Relaxed structures from a DFT study of the etch step (*O)SiF3 + HF(g) + NH3(g) → *OH + NH3(g) + SiF4(g) (HF breaking the last Si-O back bond, with NH3 as the proton's relay; once the site has reacted with 2 HF) on amorphous SiO2 with 4.1 OH per nm²

They can include metastable forms and reference structures, such as a clean host or a free molecule. Learned potentials proposed many of the starting structures, and made any amorphous part.

A slab (F3H13O59Si29), relaxed in r2SCAN+rVV10 with the first 34 atoms held:
104
Lattice="12.0481 0 0 -0.1842 12.0409 0 0 0 27.5" pbc="T T F"
H 6.495 8.504 6
H 1.397 2.37 6.221
H 5.891 4.253 6.189
H 11.44 11.547 6.235
O 0.269 11.591 6.618
O 0.771 2.226 6.933
O 8.161 3.645 7.092
H 10.633 4.226 7.212
Si 6.606 3.958 7.436
Si 6.571 8.685 7.449
Si 0.771 0.764 7.654
O 7.192 10.182 7.743
H 2.94 4.14 7.884
Si 9.444 3.98 8.027
O 5.941 2.668 8.148
O 7.549 7.546 8.092
O 5.076 8.57 8.086
O 2.237 0.405 8.21
O 6.488 5.182 8.481
O 9.145 0.083 8.704
O 11.695 0.874 8.784
O 9.067 5.368 8.81
O 3.884 10.753 8.875
O 9.703 2.679 8.951
Si 7.654 6.183 8.968
Si 7.948 10.878 9
Si 3.326 0.06 9.347
Si 10.2 1.178 9.301
Si 4.285 9.267 9.312
O 8.806 9.659 9.647
O 2.968 8.441 9.835
O 6.863 11.426 10.101
O 5.329 9.28 10.562
O 2.308 11.819 10.685
Si 2.974 4.28 9.343
O 2.856 5.866 9.53
O 4.453 1.177 9.651
Si 5.342 2.526 9.658
O 4.376 3.775 9.968
O 1.807 3.518 10.172
O 7.337 6.422 10.532
Si 2.912 7.034 10.612
O 6.488 2.6 10.808
O 10.282 1.056 10.907
Si 9.195 9.468 11.209
O 11.668 3.197 11.451
O 1.574 6.998 11.497
O 4.283 6.966 11.48
O 10.666 10.018 11.515
Si 1.22 3.269 11.666
O 9.07 7.926 11.671
Si 7.079 11.452 11.713
O 8.971 3.156 11.754
H 10.883 6.679 11.845
Si 10.382 2.347 11.897
Si 5.042 8.355 11.887
Si 7.548 2.414 12.013
Si 7.717 7.045 11.97
O 7.891 0.835 12.107
O 8.151 10.317 12.094
Si 1.985 0.239 12.153
O 1.874 1.879 12.25
O 11.326 6.024 12.398
O 0.332 11.701 12.449
O 6.484 7.981 12.496
O 1.48 4.584 12.626
Si 0.884 6.113 12.659
O 5.833 11.231 12.721
O 3.983 9.135 12.809
Si 11.304 10.595 12.886
O 8.047 5.984 13.116
O 2.775 11.543 13.225
O 10.648 1.888 13.411
O 7.03 2.768 13.51
O -0.124 9.293 13.604
O 10.206 11.329 13.843
H 10.526 6.672 13.9
Si 3.332 10.157 13.882
O 1.124 6.945 14.038
Si 5.901 11.186 14.374
Si 10.225 0.773 14.498
O 9.955 7.045 14.593
Si 0.857 8.461 14.583
Si 8.532 6.256 14.683
O 2.214 9.326 14.687
H 8.008 10.416 14.714
Si 7.257 1.85 14.838
O 6.168 0.664 14.912
O 8.696 1.097 14.921
O 7.085 10.22 14.913
O 4.512 10.569 14.9
H 7.287 8.07 15.254
O 8.76 4.841 15.411
O 7.45 7.147 15.484
O 11.209 0.787 15.776
H 8.017 4.342 15.778
O 7.026 2.867 16.084
O 0.208 8.36 16.053
F 9.844 9.43 16.164
H 11.244 1.569 16.331
Si 10.939 8.594 16.923
H 6.87 2.497 16.955
F 10.328 7.257 17.452
F 11.336 9.438 18.186

A slab (F4H17NO59Si29), relaxed in r2SCAN+rVV10 with the first 34 atoms held:
110
Lattice="12.0481 0 0 -0.1842 12.0409 0 0 0 27.5" pbc="T T F"
H 6.495 8.504 6
H 1.397 2.37 6.221
H 5.891 4.253 6.189
H 11.44 11.547 6.235
O 0.269 11.591 6.618
O 0.771 2.226 6.933
O 8.161 3.645 7.092
H 10.633 4.226 7.212
Si 6.606 3.958 7.436
Si 6.571 8.685 7.449
Si 0.771 0.764 7.654
O 7.192 10.182 7.743
H 2.94 4.14 7.884
Si 9.444 3.98 8.027
O 5.941 2.668 8.148
O 7.549 7.546 8.092
O 5.076 8.57 8.086
O 2.237 0.405 8.21
O 6.488 5.182 8.481
O 9.145 0.083 8.704
O 11.695 0.874 8.784
O 9.067 5.368 8.81
O 3.884 10.753 8.875
O 9.703 2.679 8.951
Si 7.654 6.183 8.968
Si 7.948 10.878 9
Si 3.326 0.06 9.347
Si 10.2 1.178 9.301
Si 4.285 9.267 9.312
O 8.806 9.659 9.647
O 2.968 8.441 9.835
O 6.863 11.426 10.101
O 5.329 9.28 10.562
O 2.308 11.819 10.685
Si 2.962 4.274 9.341
O 2.835 5.858 9.545
O 4.456 1.178 9.658
Si 5.343 2.532 9.658
O 4.36 3.769 9.971
O 1.786 3.495 10.151
O 7.323 6.425 10.528
Si 2.895 7.037 10.617
O 6.507 2.65 10.786
O 10.332 1.073 10.905
Si 9.179 9.473 11.22
O 11.671 3.26 11.522
O 1.556 6.988 11.507
O 4.259 6.976 11.497
O 10.65 10.024 11.522
Si 1.247 3.26 11.665
O 9.031 7.945 11.682
Si 7.082 11.483 11.715
O 9.011 3.174 11.776
Si 10.404 2.33 11.926
H 11.021 5.321 11.906
Si 5.035 8.361 11.891
O 7.922 0.872 12.024
Si 7.563 2.443 11.995
Si 7.705 7.054 11.965
O 8.142 10.342 12.1
Si 1.986 0.227 12.151
O 1.867 1.866 12.247
O 0.345 11.673 12.434
O 11.364 5.955 12.548
O 6.462 7.965 12.515
O 1.588 4.571 12.603
Si 0.936 6.079 12.688
O 5.839 11.327 12.741
O 3.998 9.161 12.822
Si 11.319 10.572 12.884
O 8.021 5.948 13.082
O 2.777 11.554 13.232
O 10.684 1.851 13.428
O 7.03 2.788 13.482
O -0.099 9.257 13.581
Si 3.349 10.18 13.894
O 10.288 11.303 13.897
H 10.511 5.701 14.038
O 1.162 6.925 14.056
Si 5.88 11.313 14.402
Si 10.218 0.747 14.528
Si 8.448 6.236 14.65
Si 0.887 8.455 14.563
O 8.628 0.954 14.743
O 2.233 9.332 14.697
Si 7.297 1.887 14.831
O 9.948 5.596 14.831
H 7.984 10.696 14.848
O 6.101 0.796 14.934
O 8.586 7.835 14.881
O 4.512 10.627 14.91
H 7.823 8.423 14.964
O 7.083 10.37 14.951
O 7.447 5.594 15.72
H 7.343 4.624 15.804
O 11.014 0.918 15.904
O 0.205 8.321 16.024
O 7.39 2.893 16.079
H 10.547 5.01 16.349
F 10.133 9.812 16.504
H 10.51 1.436 16.579
H 8.175 2.714 16.687
Si 11.154 8.78 17.079
N 10.754 4.593 17.278
F 9.51 2.468 17.367
H 10.189 3.626 17.368
H 11.751 4.426 17.363
F 10.374 7.513 17.596
H 10.471 5.26 17.989
F 11.846 9.417 18.329

A slab (F3H13O59Si29), relaxed in r2SCAN+rVV10 with the first 34 atoms held:
104
Lattice="12.0481 0 0 -0.1842 12.0409 0 0 0 27.5" pbc="T T F"
H 6.495 8.504 6
H 1.397 2.37 6.221
H 5.891 4.253 6.189
H 11.44 11.547 6.235
O 0.269 11.591 6.618
O 0.771 2.226 6.933
O 8.161 3.645 7.092
H 10.633 4.226 7.212
Si 6.606 3.958 7.436
Si 6.571 8.685 7.449
Si 0.771 0.764 7.654
O 7.192 10.182 7.743
H 2.94 4.14 7.884
Si 9.444 3.98 8.027
O 5.941 2.668 8.148
O 7.549 7.546 8.092
O 5.076 8.57 8.086
O 2.237 0.405 8.21
O 6.488 5.182 8.481
O 9.145 0.083 8.704
O 11.695 0.874 8.784
O 9.067 5.368 8.81
O 3.884 10.753 8.875
O 9.703 2.679 8.951
Si 7.654 6.183 8.968
Si 7.948 10.878 9
Si 3.326 0.06 9.347
Si 10.2 1.178 9.301
Si 4.285 9.267 9.312
O 8.806 9.659 9.647
O 2.968 8.441 9.835
O 6.863 11.426 10.101
O 5.329 9.28 10.562
O 2.308 11.819 10.685
Si 2.976 4.28 9.341
O 2.858 5.864 9.533
O 4.456 1.176 9.656
Si 5.345 2.527 9.659
O 4.373 3.77 9.973
O 1.802 3.504 10.154
O 7.313 6.434 10.52
Si 2.888 7.036 10.616
O 6.502 2.618 10.801
O 10.321 1.07 10.906
Si 9.186 9.462 11.216
O 11.675 3.261 11.487
O 1.531 6.967 11.477
O 4.244 6.979 11.507
O 10.656 10.016 11.527
O 9.004 3.174 11.743
Si 1.249 3.271 11.663
O 9.031 7.937 11.672
Si 7.086 11.476 11.709
Si 10.407 2.349 11.901
H 10.958 5.465 11.886
Si 5.033 8.359 11.893
Si 7.571 2.438 12
Si 7.704 7.046 11.963
O 7.917 0.86 12.085
O 8.149 10.337 12.098
Si 1.983 0.23 12.153
O 1.861 1.87 12.244
O 6.462 7.961 12.513
O 0.337 11.683 12.454
O 1.573 4.577 12.608
O 11.347 5.975 12.603
Si 0.92 6.089 12.692
O 5.834 11.293 12.715
O 3.998 9.165 12.824
Si 11.303 10.582 12.894
O 8.031 5.911 13.038
O 2.782 11.561 13.231
O 10.676 1.885 13.409
O 7.078 2.808 13.501
O -0.121 9.291 13.629
Si 3.351 10.184 13.897
O 10.213 11.328 13.853
O 1.188 6.958 14.034
H 10.453 5.372 14.171
Si 5.912 11.253 14.369
Si 10.248 0.773 14.504
H 8.001 10.426 14.484
Si 8.451 6.12 14.628
Si 0.885 8.465 14.581
O 2.229 9.355 14.704
Si 7.299 1.892 14.834
O 8.734 7.716 14.833
O 6.179 0.735 14.906
O 8.723 1.117 14.92
O 9.795 5.245 14.871
O 7.131 10.322 14.889
O 4.531 10.623 14.907
H 8.015 8.259 15.176
O 7.268 5.679 15.621
O 11.243 0.802 15.773
H 7.128 4.735 15.788
O 0.224 8.305 16.042
O 7.116 2.939 16.061
H 11.315 1.607 16.29
F 10.138 9.77 16.46
H 7.142 2.611 16.962
Si 11.112 8.698 17.062
F 10.297 7.438 17.499
F 11.746 9.318 18.354

A slab (F4H17NO59Si29), relaxed in r2SCAN+rVV10 with the first 34 atoms held:
110
Lattice="12.0481 0 0 -0.1842 12.0409 0 0 0 27.5" pbc="T T F"
H 6.495 8.504 6
H 1.397 2.37 6.221
H 5.891 4.253 6.189
H 11.44 11.547 6.235
O 0.269 11.591 6.618
O 0.771 2.226 6.933
O 8.161 3.645 7.092
H 10.633 4.226 7.212
Si 6.606 3.958 7.436
Si 6.571 8.685 7.449
Si 0.771 0.764 7.654
O 7.192 10.182 7.743
H 2.94 4.14 7.884
Si 9.444 3.98 8.027
O 5.941 2.668 8.148
O 7.549 7.546 8.092
O 5.076 8.57 8.086
O 2.237 0.405 8.21
O 6.488 5.182 8.481
O 9.145 0.083 8.704
O 11.695 0.874 8.784
O 9.067 5.368 8.81
O 3.884 10.753 8.875
O 9.703 2.679 8.951
Si 7.654 6.183 8.968
Si 7.948 10.878 9
Si 3.326 0.06 9.347
Si 10.2 1.178 9.301
Si 4.285 9.267 9.312
O 8.806 9.659 9.647
O 2.968 8.441 9.835
O 6.863 11.426 10.101
O 5.329 9.28 10.562
O 2.308 11.819 10.685
Si 2.956 4.274 9.343
O 2.831 5.859 9.544
O 4.458 1.177 9.657
Si 5.342 2.533 9.661
O 4.354 3.767 9.97
O 1.777 3.499 10.157
O 7.33 6.413 10.533
Si 2.901 7.036 10.618
O 6.499 2.657 10.799
O 10.326 1.07 10.906
Si 9.191 9.478 11.215
O 11.663 3.253 11.54
O 1.577 6.986 11.524
O 4.274 6.97 11.484
O 10.666 10.017 11.514
Si 1.241 3.259 11.672
O 9.031 7.951 11.68
Si 7.085 11.476 11.714
O 9.003 3.167 11.799
Si 10.397 2.319 11.938
Si 5.032 8.361 11.887
O 7.912 0.869 12.022
Si 7.552 2.437 12.01
H 10.986 5.304 11.986
Si 7.701 7.064 11.96
O 8.163 10.351 12.1
Si 1.992 0.227 12.153
O 1.869 1.866 12.249
O 0.348 11.676 12.434
O 11.368 5.996 12.537
O 6.466 7.984 12.502
O 1.574 4.566 12.614
Si 0.936 6.08 12.698
O 5.848 11.295 12.743
O 3.984 9.153 12.809
Si 11.339 10.557 12.879
O 8.032 6.007 13.122
O 2.781 11.55 13.233
O 10.68 1.824 13.435
O 7.023 2.76 13.506
O -0.065 9.242 13.557
H 10.434 6.88 13.779
Si 3.346 10.169 13.892
O 10.305 11.27 13.903
O 1.169 6.92 14.07
Si 5.888 11.261 14.403
Si 10.212 0.712 14.527
O 9.924 7.166 14.559
Si 0.896 8.45 14.577
O 8.62 0.899 14.726
Si 8.496 6.388 14.662
O 2.24 9.326 14.705
Si 7.292 1.833 14.838
H 7.987 10.562 14.822
O 6.103 0.741 14.944
O 7.072 10.288 14.943
O 4.515 10.593 14.908
H 7.263 8.214 15.22
O 7.413 7.285 15.443
O 8.756 5.011 15.471
H 8.07 4.333 15.66
O 10.988 0.913 15.913
O 0.231 8.36 16.044
O 7.399 2.819 16.105
F 9.855 9.391 16.331
H 10.202 4.699 16.439
H 10.414 1.285 16.633
H 11.66 3.879 16.611
H 8.108 2.544 16.769
Si 10.992 8.524 16.967
N 10.817 4.176 17.089
H 10.216 3.277 17.384
F 10.427 7.116 17.393
F 9.407 2.198 17.505
H 11.058 4.771 17.873
F 11.421 9.227 18.299

A slab (F3H13O59Si29), relaxed in r2SCAN+rVV10 with the first 34 atoms held:
104
Lattice="12.0481 0 0 -0.1842 12.0409 0 0 0 27.5" pbc="T T F"
H 6.495 8.504 6
H 1.397 2.37 6.221
H 5.891 4.253 6.189
H 11.44 11.547 6.235
O 0.269 11.591 6.618
O 0.771 2.226 6.933
O 8.161 3.645 7.092
H 10.633 4.226 7.212
Si 6.606 3.958 7.436
Si 6.571 8.685 7.449
Si 0.771 0.764 7.654
O 7.192 10.182 7.743
H 2.94 4.14 7.884
Si 9.444 3.98 8.027
O 5.941 2.668 8.148
O 7.549 7.546 8.092
O 5.076 8.57 8.086
O 2.237 0.405 8.21
O 6.488 5.182 8.481
O 9.145 0.083 8.704
O 11.695 0.874 8.784
O 9.067 5.368 8.81
O 3.884 10.753 8.875
O 9.703 2.679 8.951
Si 7.654 6.183 8.968
Si 7.948 10.878 9
Si 3.326 0.06 9.347
Si 10.2 1.178 9.301
Si 4.285 9.267 9.312
O 8.806 9.659 9.647
O 2.968 8.441 9.835
O 6.863 11.426 10.101
O 5.329 9.28 10.562
O 2.308 11.819 10.685
Si 2.966 4.277 9.342
O 2.842 5.861 9.538
O 4.456 1.176 9.654
Si 5.342 2.528 9.658
O 4.365 3.768 9.972
O 1.791 3.501 10.157
O 7.326 6.415 10.53
Si 2.905 7.035 10.616
O 6.497 2.618 10.801
O 10.317 1.071 10.907
Si 9.189 9.464 11.213
O 11.661 3.264 11.5
O 1.581 6.986 11.517
O 4.279 6.967 11.479
O 10.658 10.019 11.519
Si 1.239 3.268 11.666
O 9.033 7.94 11.675
Si 7.085 11.465 11.712
O 8.991 3.168 11.763
Si 10.395 2.343 11.911
H 10.98 5.314 11.942
Si 5.038 8.355 11.888
Si 7.557 2.426 12.007
Si 7.707 7.046 11.966
O 7.912 0.851 12.082
O 8.152 10.333 12.097
Si 1.978 0.228 12.152
O 1.857 1.869 12.244
O 0.326 11.695 12.446
O 11.355 6.014 12.487
O 6.47 7.971 12.506
O 1.556 4.574 12.611
Si 0.917 6.091 12.688
O 5.837 11.27 12.723
O 3.987 9.145 12.812
Si 11.301 10.586 12.888
O 8.042 5.969 13.1
O 2.769 11.543 13.228
O 10.67 1.876 13.417
O 7.039 2.774 13.503
O -0.113 9.297 13.612
H 10.424 6.889 13.75
Si 3.336 10.161 13.887
O 10.209 11.322 13.852
O 1.13 6.949 14.048
Si 5.903 11.21 14.376
Si 10.232 0.763 14.506
O 9.904 7.154 14.528
Si 0.863 8.465 14.591
Si 8.541 6.271 14.658
O 2.224 9.327 14.697
H 8.002 10.396 14.663
Si 7.269 1.864 14.838
O 6.173 0.686 14.926
O 8.703 1.103 14.909
O 7.084 10.237 14.909
O 4.514 10.591 14.9
H 7.247 8.017 15.282
O 8.852 4.863 15.374
O 7.423 7.091 15.489
O 11.209 0.784 15.788
H 8.127 4.356 15.767
O 7.07 2.898 16.075
O 0.214 8.363 16.06
F 9.868 9.466 16.22
H 11.249 1.572 16.333
H 6.898 2.541 16.948
Si 10.943 8.57 16.935
F 10.304 7.215 17.381
F 11.348 9.329 18.247

A slab (F4H17NO59Si29), relaxed in r2SCAN+rVV10 with the first 34 atoms held:
110
Lattice="12.0481 0 0 -0.1842 12.0409 0 0 0 27.5" pbc="T T F"
H 6.495 8.504 6
H 1.397 2.37 6.221
H 5.891 4.253 6.189
H 11.44 11.547 6.235
O 0.269 11.591 6.618
O 0.771 2.226 6.933
O 8.161 3.645 7.092
H 10.633 4.226 7.212
Si 6.606 3.958 7.436
Si 6.571 8.685 7.449
Si 0.771 0.764 7.654
O 7.192 10.182 7.743
H 2.94 4.14 7.884
Si 9.444 3.98 8.027
O 5.941 2.668 8.148
O 7.549 7.546 8.092
O 5.076 8.57 8.086
O 2.237 0.405 8.21
O 6.488 5.182 8.481
O 9.145 0.083 8.704
O 11.695 0.874 8.784
O 9.067 5.368 8.81
O 3.884 10.753 8.875
O 9.703 2.679 8.951
Si 7.654 6.183 8.968
Si 7.948 10.878 9
Si 3.326 0.06 9.347
Si 10.2 1.178 9.301
Si 4.285 9.267 9.312
O 8.806 9.659 9.647
O 2.968 8.441 9.835
O 6.863 11.426 10.101
O 5.329 9.28 10.562
O 2.308 11.819 10.685
Si 2.981 4.287 9.339
O 2.867 5.87 9.537
O 4.452 1.179 9.656
Si 5.344 2.528 9.657
O 4.374 3.774 9.969
O 1.809 3.52 10.16
O 7.326 6.456 10.52
Si 2.896 7.04 10.619
O 6.498 2.625 10.792
O 10.303 1.055 10.906
Si 9.182 9.47 11.218
O 11.675 3.201 11.457
O 1.54 6.985 11.48
O 4.251 6.985 11.514
O 10.655 10.021 11.519
Si 1.226 3.272 11.648
O 9.061 7.934 11.709
Si 7.08 11.475 11.717
O 8.99 3.166 11.758
Si 10.389 2.344 11.895
Si 5.036 8.367 11.897
O 7.917 0.859 12.049
Si 7.557 2.43 11.998
Si 7.706 7.05 11.968
Si 1.993 0.243 12.149
O 8.139 10.328 12.097
O 1.865 1.883 12.254
H 10.736 6.678 12.372
O 0.357 11.671 12.444
O 11.328 5.925 12.491
O 6.471 7.976 12.511
O 1.49 4.575 12.63
Si 0.873 6.107 12.66
O 5.841 11.314 12.749
O 4.003 9.176 12.826
Si 11.325 10.572 12.882
O 8.01 5.921 13.055
O 2.792 11.579 13.23
O 10.681 1.883 13.415
O 7.034 2.783 13.487
O -0.117 9.242 13.579
Si 3.351 10.199 13.893
O 10.286 11.315 13.882
O 1.193 6.937 14.034
Si 5.884 11.31 14.41
Si 10.223 0.759 14.502
Si 0.893 8.455 14.562
H 0.125 3.253 14.735
Si 8.138 6.121 14.69
O 2.218 9.364 14.685
O 8.649 0.978 14.775
Si 7.302 1.892 14.841
H 11.292 4.68 14.754
O 6.116 0.794 14.945
O 4.51 10.639 14.918
H 7.988 10.669 14.874
O 8.438 7.695 14.95
H 7.732 8.351 15.012
O 7.08 10.36 14.961
O 9.463 5.281 15.112
N 11.833 4.011 15.319
O 6.807 5.63 15.456
H 6.78 4.695 15.716
O 11.082 0.936 15.85
H 0.558 4.482 15.776
H 9.402 4.656 15.86
H 11.093 3.618 16.021
O 0.219 8.298 16.019
O 7.356 2.896 16.099
H 10.685 1.612 16.439
F 10.104 9.716 16.429
H 8.259 2.969 16.501
F 9.894 3.175 16.687
Si 11.11 8.688 17.049
F 10.347 7.4 17.498
F 11.742 9.342 18.322

A slab (F3H13O59Si29), relaxed in r2SCAN+rVV10 with the first 34 atoms held:
104
Lattice="12.0481 0 0 -0.1842 12.0409 0 0 0 27.5" pbc="T T F"
H 6.495 8.504 6
H 1.397 2.37 6.221
H 5.891 4.253 6.189
H 11.44 11.547 6.235
O 0.269 11.591 6.618
O 0.771 2.226 6.933
O 8.161 3.645 7.092
H 10.633 4.226 7.212
Si 6.606 3.958 7.436
Si 6.571 8.685 7.449
Si 0.771 0.764 7.654
O 7.192 10.182 7.743
H 2.94 4.14 7.884
Si 9.444 3.98 8.027
O 5.941 2.668 8.148
O 7.549 7.546 8.092
O 5.076 8.57 8.086
O 2.237 0.405 8.21
O 6.488 5.182 8.481
O 9.145 0.083 8.704
O 11.695 0.874 8.784
O 9.067 5.368 8.81
O 3.884 10.753 8.875
O 9.703 2.679 8.951
Si 7.654 6.183 8.968
Si 7.948 10.878 9
Si 3.326 0.06 9.347
Si 10.2 1.178 9.301
Si 4.285 9.267 9.312
O 8.806 9.659 9.647
O 2.968 8.441 9.835
O 6.863 11.426 10.101
O 5.329 9.28 10.562
O 2.308 11.819 10.685
Si 2.967 4.279 9.343
O 2.82 5.86 9.555
O 4.449 1.181 9.653
Si 5.335 2.532 9.654
O 4.376 3.785 9.963
O 1.815 3.48 10.156
O 7.334 6.443 10.524
Si 2.903 7.039 10.626
O 6.483 2.605 10.803
O 10.272 1.048 10.908
Si 9.186 9.471 11.214
O 11.672 3.173 11.426
O 1.595 7.034 11.545
O 4.293 6.962 11.468
O 10.652 10.031 11.531
O 8.973 3.162 11.73
Si 1.218 3.264 11.651
O 9.07 7.935 11.698
Si 7.071 11.466 11.71
Si 10.38 2.349 11.885
Si 5.053 8.344 11.882
Si 7.551 2.43 11.998
Si 7.725 7.04 11.966
O 7.881 0.848 12.118
O 8.135 10.324 12.096
Si 1.982 0.237 12.153
H 10.73 6.722 12.216
O 1.866 1.874 12.255
O 11.314 5.956 12.261
O 6.488 7.961 12.509
O 0.337 11.685 12.478
O 1.467 4.591 12.588
Si 0.823 6.107 12.63
O 5.815 11.264 12.712
O 4.01 9.131 12.82
Si 11.282 10.603 12.905
O 8.058 5.918 13.056
O 2.784 11.543 13.217
O 10.634 1.898 13.406
O 7.051 2.817 13.496
O 11.856 9.297 13.661
Si 3.34 10.157 13.87
O 10.179 11.343 13.858
O 1.039 6.933 14.029
Si 5.882 11.244 14.363
Si 10.206 0.794 14.499
H 7.994 10.498 14.54
Si 0.844 8.452 14.565
O 2.203 9.319 14.647
Si 8.304 6.16 14.664
Si 7.253 1.897 14.824
O 6.139 0.73 14.893
O 8.682 1.131 14.932
O 8.598 7.746 14.904
O 7.113 10.33 14.897
O 4.509 10.595 14.9
O 9.646 5.307 15.011
H 7.863 8.342 15.096
O 7.007 5.735 15.526
H 6.884 4.792 15.705
O 11.193 0.806 15.779
H 10.039 5.522 15.861
O 7.044 2.945 16.052
O 0.256 8.338 16.07
H 11.225 1.587 16.334
F 10.087 9.562 16.756
H 6.9 2.59 16.931
Si 11.133 8.461 17.13
F 10.401 7.075 17.299
F 11.724 8.825 18.535
